DFT results

K₃PmY₂Se₆ (space group C2/m) by HSE06 (remark: 4f levels left out) => calculated Eg^dir 3.21 eV
La6CuIn5 (space group Cmmm) by r²SCAN => closest La–Cu contact distance 3.28 Å, closest La–In contact distance 3.35 Å
Au(O₂)F (space group C222₁) by r2SCAN+rVV10 => Au 5d orbital occupancy per atom 9.0, occupied Au 5d band center relative to the valence band maximum -3.47 eV, O 2p orbital occupancy per atom 4.1, occupied O 2p band center relative to the valence band maximum -4.92 eV, F 2p orbital occupancy per atom 5.6, occupied F 2p band center relative to the valence band maximum -4.76 eV
C₁₈H₁₆ClNO (space group P2₁) by r2SCAN+rVV10 => V/N 9.6 Å³ per atom
Ba₂P₇Cl (space group P2₁/m) by r2SCAN+rVV10 => hole mass along the b-axis 0.22 m₀, hole mass 4° off the a-axis 2.7 m₀, hole effective mass at 4° from the normal to the ab plane 25 m₀
LiAgO (space group I4/mmm) by r²SCAN => V/N 13.2 Å³ per atom
Li₂PbTeO₆ (space group R3) by r2SCAN shifted to the HSE06 gap => ordinary refractive index at 589 nm 2.22, refractive index nc at 589 nm 2.25
C₉H₁₀ClNO (space group P1̄) by r2SCAN+rVV10 => electric field gradient Vzz at O -13.7 ×10²¹ V/m², (Vxx − Vyy)/Vzz at the O site 0.66, magnitude of the O quadrupole coupling constant 8.48 MHz, highest nuclear quadrupole resonance frequency of oxygen 2.38 MHz, electric field gradient Vzz at N 3.81 ×10²¹ V/m², (Vxx − Vyy)/Vzz at the N site 0.43